Simulation summary

CsLaY₂F₁₀ (I4/mmm)
functional: r2SCAN+rVV10
shear modulus μ: 43 GPa
Young's modulus: 111 GPa

BaY3Pt4 (Pmn21)
functional: r2SCAN meta-GGA
remark: with spin-orbit coupling
energy above the convex hull of competing phases: 33 meV/atom